- amorphous Ga2O3, Ga atom (bonded to 4 O at 1.82 to 2.00 Å), defect-free, quenched sample 4: LAK on r2SCAN geometries (remark: such values missed their lab check; a learned potential made the glass) C_Q (e²qQ/h) of ⁷¹Ga 26.1 MHz